| Formula | Symmetry | Theory | Remark | E_mix (ref. Zr4Ru and Zr4Os, both I4/m) [meV per atom] |
|---|---|---|---|---|
| Zr8OsRu | P-1, No. 2 | r2SCAN+SOC | doubtful: it includes the strain energy of another functional's geometry | -0.850 |